First-principles data

Calculations on Ru(Me-amd)2(CO)2 adsorbed on Ru(0001) (Me-amd: N,N'-dimethylacetamidinate) with optB88-vdW//rev-vdW-DF2 (remark: the same calculation in rev-vdW-DF2 missed its lab check on binding energies) yield a G_ads (harmonic), 10 Pa, 200 °C of -2.61 eV, a G_ads (harmonic), 10 Pa, 300 °C of -2.19 eV and a G_ads (harmonic), 10 Pa, 400 °C of -1.76 eV. With rev-vdW-DF2, we obtain for the reaction SiClF3* → SiF3* + Cl* on Si-terminated tetragonal WSi2(112) precovered with 9.6 F per nm² (1.24 nm² cell) (remark: this method missed its lab check on clean surfaces' barriers; the surface itself rearranges; the layer rearranges into a higher form than its reference, and a lower one may exist; an adsorbed state may be short-lived; the barrier may be too high, as the path starts above the reactants' lowest state; may include a further rebuilding of the surface) an Ea of the reverse step, with the products adsorbed apart as the reference of 1.94 eV. With r2SCAN+rVV10, we obtain for the polar Pca2₁ phase of HfO2 with 6.25 cat.% Sr and 6.25 cat.% W (fully relaxed, single Hf28Sr2W2O64 SQS) an effective coordination number of Sr of 6.8, a mean bond length around Sr of 2.383 Å, an effective coordination number of Hf of 6.6, a mean bond length around Hf of 2.129 Å, an effective coordination number of W of 6.2 and a mean bond length around W of 1.967 Å. With r2SCAN+rVV10, we obtain for the etch step *TiF2 + *F → TiF3(g) (the Ti is an adatom, and takes F from the terrace) on Ti(0001) at a terrace loading of 7.6 F/nm² (surface area of 1.19 nm² per cell) (remark: not checked against measurements; a higher saddle may lie on the way; r2SCAN+rVV10's magnetism here may be an artefact; the open-shell product is less sure) an effective activation energy Ea,eff (largest uphill climb from any state to a later one, desorption included) of 4.48 eV. With r2SCAN+rVV10, we obtain for the reaction SnCl2(g) + H* → SnHCl2* (insertion in a surface bond) at a surface Si atom on H-passivated Si(111) (in-plane supercell area of 1.15 nm²) a newly formed Sn–Si bond distance in the final state of 2.59 Å and a newly formed Sn–H bond distance in the final state of 1.71 Å. Calculations on the reaction O-WF5* + H2 → O-WHF4* + HF (co-reactant's ligand exchange; following O-H* + WF6 → O-WF5* + HF; the grafted W is bonded to one O of the surface) on alpha-cristobalite SiO2 (101) surface, single silanol coverage 4.9 /nm² (A = 1.63 nm² per surface cell) with transition-state theory on HSE06-D3(BJ)//r2SCAN+rVV10 (remark: r2SCAN+rVV10 missed its lab check on barriers) yield a log10 of the reaction rate per free site in s⁻¹ from the gas at 1 Torr and 100 °C of -19.5, a log10 of the reaction rate per free site in s⁻¹ from the gas at 1 Torr and 200 °C of -14.6, a log10 of the reaction rate per free site in s⁻¹ from the gas at 1 Torr and 300 °C of -11.5 and a log10 of the reaction rate per free site in s⁻¹ from the gas at 1 Torr and 400 °C of -9.3. Calculations on W incorporated on the Hf sublattice neighboring Al incorporated on the Zr sublattice in ordered Hf0.5Zr0.5O2 [Pc, monoclinic] (polar orthorhombic phase, Hf and Zr in alternate (001) planes, charge +2, spin 1/2, about C1 symmetry, nucleus: Zr with 7 O at 2.05 to 2.53 Å, 2.53 Å from the atom with the most spin) with HSE06 (remark: the isotropic part lacks core polarization) yield an axial hyperfine parameter b of ⁹¹Zr (defined by A∥ = a + 2b) of -0.71 MHz. Calculations on C at an interstitial site in baddeleyite (zirconia) (net spin moment: 0 μB for charge +4, 1 μB for charge +3, metastable defect configuration for charge +3) with r2SCAN (remark: one charge is never the lowest (negative U); the host also self-traps holes; such barriers missed their lab check, and real ones can be far lower) yield a classical barrier for hole capture at charge state +3 (configuration-coordinate diagram) of 0.02 eV and a Marcus barrier height for hole trapping at the defect with charge +3 of 0.07 eV. With HSE06-D3(BJ)//r2SCAN+rVV10, we obtain for the etch step *Ga + *AsH2 + HCl(g) → *Ga-Cl + AsH3(g) (HCl turning AsH2 into AsH3, with its Cl going to Ga; once the site has reacted with 2 HCl) on pristine In0.5Ga0.5As(110) (simulation cell of 1.46 nm²) (remark: its k-points omit Γ, so the gap may be too wide; the alloy is an ordered stand-in) an E_LUMO − E_vac of the slab (after the step, any gaseous product desorbed) of -4.15 eV. With optB88-vdW//rev-vdW-DF2, we obtain for the reaction Ti(CH3NCH2)(N(CH3)2)3* → Ti(N(CH3)2)3* + CH3NCH2* on Si/Ti-terminated C54-TiSi2(131) (axes a < b < c) (remark: this method puts whole depositions too far uphill) a ΔE_rxn (species adsorbed separately) of -1.25 eV. Calculations on the reaction O-H* + VO(OiPr)3 → O-VO(OiPr)2* + iPrOH (first ligand exchange) on hydroxylated monoclinic HfO2(-111) with 2.3 terminal and 2.3 bridging OH/nm² (A = 1.31 nm² per surface cell) with ωB97M-V//r2SCAN+rVV10 (remark: not checked against measurements) yield an adsorption energy before reaction (negative if bound) of -2.79 eV, an E(separated products) − E(separated reactants) of -2.62 eV and a reaction energy ΔE, separated reactants → adsorbed products (before desorption) of -2.24 eV. With HSE06-D3(BJ)//r2SCAN+rVV10, we obtain for the etch reaction PbF2(s) + HCl(g) → PbFCl(g) + HF(g) of PbF2(s) [Fm-3m] (remark: only r2SCAN+rVV10 has a lab check's verdict) an overall energy of reaction per atom etched of 1.99 eV. With r2SCAN+rVV10, we obtain for Sn in place of Zn at the 180° domain wall on (21-30) in wurtzite ZnO (an IDB* with a kink every 2½ cells, whose step moves those kinks, charge +2, one defect per 89 Å² of wall) (remark: not checked against measurements; uncorrected for its images' field, which can attract the wall) a domain-wall step barrier through the defect, easier direction of 0.127 eV, an energy barrier for the DW to step through the point defect, hard direction of motion of 0.131 eV, an overall activation energy for the domain wall to cross the defect, easier direction of 0.794 eV and an overall energy barrier for the domain wall to pass the defect, harder direction of 0.806 eV. With r2SCAN+rVV10, we obtain for an unsaturated Si bond (back bonds to two Si and one O) near SiO2/Si(001), model 3 (0.7 Å into the Si from interface 2, total charge 0, reaction: Si-H + HF → Si-F + H2) (remark: one path at one site in one model; an end point may not be fully relaxed; the path dips below its end; the products have a lower arrangement; not checked against measurements) an ETS − EFS of 1.45 eV and a ΔE_rxn of -0.24 eV. Calculations on an N atom (in C2H6N; bonded to 2 C, and to Al of the surface) of the adsorbed product of the step Ti(NMe2)4 → Ti(NMe2)3* + NMe2* on clean AlN(10-10) surface (at a coverage of 1.08/nm²) with PBEsol ΔSCF on r2SCAN+rVV10 geometries (remark: not checked against measurements; the product may have lower forms) yield a N 1s BE shift (ref. N bonded to 2 C and Ti in TDMAT gas) of -0.29 eV. With PW6B95-D3(BJ)//ωB97X-D3(BJ), we obtain for the gas-phase abstraction Co(EtCp)2 + OH → Co(cyclo[C(CHCH3)CHCHCHCH])(EtCp) + H2O (remark: the same calculation in ωB97M-V missed its lab check on transition metals' reaction enthalpies) an enthalpy of reaction at 298 K of -127.5 kJ mol⁻¹. Calculations on an O atom (neighbours In at 2.14 Å (which has 5 O), In at 2.14 Å (6 O), In at 2.23 Å (6 O), In at 2.30 Å (6 O)) in amorphous In-Zn oxide (In:Zn = 5:1) (defect-free, quenched sample 6, 1 eV broadening, energy scale calibrated to ZnO's measured peak) with r2SCAN with a full core hole (remark: such values missed their lab check; a learned potential made the glass) yield an O K-edge absorption threshold (taken at a cross-section of 0.25 Mb) of 531.76 eV, a centre of gravity of the oxygen K-edge X-ray absorption spectrum over 528–548 eV of 538.05 eV, an O K-edge XANES peak energy (peak 1 of 2) of 533.6 eV and an energy of the 2nd of 2 peaks in the O K-edge XANES of 539.3 eV. Calculations on the decomposition of surface-bound SiH3N(CH3)2 to surface-bound SiH2N(CH3)2 and H on Si-terminated PtSi(011) (b < a < c) bearing an Si precoverage of 15.8 per nm² (in-plane cell area 1.58 nm²) with r2SCAN+rVV10//rev-vdW-DF2 (remark: the same calculation in rev-vdW-DF2 missed its lab check on clean surfaces' barriers; the surface itself rearranges; the search may have missed a lower arrangement of the layer; it binds differently on the clean surface) yield a transition-state energy relative to that on the clean surface, both referenced to the gas phase of 0.88 eV. Calculations on tetragonal HfO2 in P42/nmc with Al at 3.12% and Y at 3.12% of the cation sites and O vacancies at 1.56% of the O sites for charge neutrality (fully relaxed, single Hf30AlYO63 SQS) with r2SCAN+rVV10 (remark: the tetragonal cell is distorted, and is tetragonal only on average) yield a density of 10.106 g/cm³ and an effective polar phonon frequency of 239 cm^-1. Calculations on the reaction CoF* → Co* + F* on Co/Si-terminated CoSi2(110) with r2SCAN+rVV10//rev-vdW-DF2 (remark: this method puts whole depositions too far uphill) yield a ΔE_rxn (species adsorbed separately) of -2.10 eV. With binary-encounter-Bethe (BEB) theory on Hartree-Fock orbitals with an ωB97M-V threshold, we obtain for gaseous SbH2(NEt2) (name: (diethylamido)dihydridoantimony) (remark: not checked against measurements) a 10 eV total electron ionisation (EI) cross-section of 0.532 Å², a 12 eV total electron ionisation (EI) cross-section of 1.31 Å², a 15 eV total electron ionisation (EI) cross-section of 3.16 Å², a 20 eV total electron ionisation (EI) cross-section of 7.16 Å², a 30 eV total electron ionisation (EI) cross-section of 13.0 Å² and a 50 eV total electron ionisation (EI) cross-section of 17.5 Å². Calculations on Tc incorporated on the In sublattice in bixbyite indium oxide (charge +2, spin 1, on the In site with 6 O at a mean 2.19 Å, about C2 symmetry, nucleus: In with 6 O at 2.15 to 2.34 Å, 3.4 Å from the atom with the most spin, mean of 2 alike) with PBEsol on HSE06 geometries (remark: the isotropic part lacks core polarization) yield an isotropic hyperfine coupling constant a_iso for ¹¹⁵In of 137 MHz and a ¹¹⁵In dipolar hyperfine coupling T (A∥ = A_iso + 2T) of 1.97 MHz. Calculations on a Ga atom (bonded to 4 O; 3.49 Å from the defect) at an O vacancy (charge 0; the missing O was bonded to 3 Ga; nearest metals Ga at 1.4 Å, Ga at 1.9 Å, Ga at 2.7 Å, Zn at 3.2 Å and Ga at 3.5 Å) in amorphous ternary oxide containing gallium and zinc in a mole ratio of 2 to 1 with r2SCAN (remark: such values missed their lab check; a learned potential made the glass) yield a ⁷¹Ga NMR quadrupolar coupling parameter C_Q of 29.4 MHz and an EFG asymmetry parameter η of 0.46. Calculations on the prereactive complex in the gas-phase abstraction reaction of Ta(CH3O)5 with NH2 forming Ta(CH3O)4(HCHO) and NH3 (spin-1/2 state) with PW6B95-D3(BJ)//ωB97X-D3(BJ) (remark: not checked against measurements) yield an enthalpy change from the free reactants at 298 K of -57.9 kJ mol⁻¹. Calculations on a single titanium adatom at an A-type step, with its square microfacet, on Al(111) with r2SCAN+rVV10 (remark: the adatom is metastable, as it's lower once it enters or rearranges the surface) yield a first-neighbour Al distance at the step foot of 2.68 Å and an absolute value of the Hirshfeld magnetic moment at the step's foot of 1.68 μ_B. Calculations on the reaction Al-O + NH3 → Al-NH2 + H-O of one molecule with one Al-O bond in amorphous Al3O3N (at one 1.98 Å bond picked for a low transition state, with the attacked Al bonded to 4 O and 1 N, and the leaving O to 3 Al at angles of 89° and 138° to the bond, at the transition state) with r2SCAN+rVV10 (remark: a learned potential made the glass; other bonds change too; the attacked bond doesn't fully break; a higher saddle may lie on the way) yield an internuclear distance r between the attacked aluminum and the leaving oxygen of 2.40 Å, an Al–N_mol distance at the attacked Al of 2.34 Å, a N(molecule)–H(transferred) distance of 1.43 Å and a distance between the leaving O and the transferred H of 1.07 Å. With CCSD(T)//ωB97X-D3(BJ), we obtain for the protonolysis reaction MoI4(g) + CH3OH(g) → Mo(CH3O)I3(g) + HI(g) (remark: the same calculation in ωB97M-V missed its lab check on transition metals' reaction enthalpies) an enthalpy of reaction at 298 K of 29.3 kJ mol⁻¹. With r2SCAN, we obtain for Re incorporated on the Ga sublattice in gallium nitride (charge 0, atom: Ga with 4 N at 1.95 to 1.99 Å, 5.0 Å from the defect) a net Bader charge on Ga in the ground state of 1.61 e and a change in Ga Bader charge relative to the perfect crystal of 0.00 e. Calculations on Ca on Al's site next to interstitial H in alpha-Al2O3 [R-3c] (charge +1, spin 1/2, about C1 symmetry, nucleus: O with 4 Al at 1.86 to 1.99 Å, 2.58 Å from the atom with the most spin) with DD-PBE0 on HSE06 geometries yield an isotropic part of the ¹⁷O hyperfine tensor of -4.16 MHz, an axial component of the ¹⁷O hyperfine tensor, (A∥ − A_iso)/2 of -4.48 MHz, a CQ(¹⁷O) of 2.24 MHz and a net unpaired spin inside the atomic Voronoi polyhedron of 0.023 electrons. Calculations on Be on In's site next to Si on In's site in zinc-blende InP [F-43m] (charge 0, atom: Si with 4 P at 2.30 to 2.31 Å, part of the defect) with HSE06 ΔSCF on r2SCAN geometries (remark: such values missed their lab check; one k-point can split like atoms by about 0.3 eV; the frozen core may make Si's shifts 10 to 20% too large) yield a Si 2p XPS chemical shift vs. Si on the In site (q = +1) of -0.28 eV. Calculations on the band of the bend of CH bonded to two C and Co (mixed with the bend of CH bonded to two C; the 2nd highest in wavenumber of 3 such; 2 modes per cell) at the reacting site after the step aniline → NHPh* + H* (aniline dissociates at a bond to H) on pristine Co(0001) slab (in-plane cell area of 0.8 nm²) with rev-vdW-DF2 (remark: such values missed their lab check in r2SCAN+rVV10; the product may have lower forms) yield an intensity-weighted centroid of the harmonic frequencies of 1085 cm^-1. Calculations on the etch step *TiF + *O + HF(g) + H2O(g) → *TiF-F + *O-H + H2O(g), where F is shared with Ti (HF splitting its H-F bond over TiF and O, with H2O as the proton's relay) on fluorinated anatase TiO2(101) with 5.2 terminal and 5.2 bridging F per nm² (at a site with one Ti that starts bonded to O at 1.86, O at 1.93, O at 1.93, O at 1.96, O at 2.00 and F at 1.98 Å, 1.16 nm² cell) with r2SCAN+rVV10 (remark: the saddle covers only a later part of the step; charges from the smooth valence density) yield a net atomic charge of the reacting Ti in the TS from Bader analysis of 2.37 e and a net atomic charge of the reacting F in the TS from Bader analysis of -0.70 e.